| Formula | Symmetry | Theory | Enthalpy of formation [eV atom⁻¹] |
|---|---|---|---|
| BaCaMg | Imma, No. 74 | DFT (PBEsol) | -0.02 |